formula & symmetry & system & method & result \\
\hline
Au16Y15Sr & #225 & (110) face & DFT-r2SCAN & surface formation energy 1.04 J/m^2 \\
Al8Cu4Th & #139 & (100) face & DFT-r2SCAN & adsorption energy of intact H2 (r²SCAN) -0.17 eV \\
luzonite-type In0.75Ga0.25As & #215 & Zn_i & the study of a defect (r2SCAN+rVV10, against HSE06's band edges) & ΔH_f of the defect at E_F = E_VBM + E_g/2 in its most favorable growth limit 0.98 eV; midgap interstitial formation energy E_form relative to the elemental phase 0.98 eV \\
Y7SbS5 & #63 & - & r2SCAN+rVV10 & cell volume per atom 22.8 Å³/atom \\
Pb2S5 & #1 & - & DFT-HSE06 & calculated E_g (direct) 1.67 eV \\
Zn23Y6 & #225 & - & DFT-r2SCAN & magnetic moment 0.00 Bohr magnetons per atom \\
Mn12Th2P7 & #174 & - & r2SCAN+rVV10 & formation energy per atom -0.74 eV atom⁻¹ \\
InGeSe & R-3m & neutral In vacancy, In-rich & DFT-r2SCAN & formation enthalpy 2.84 eV \\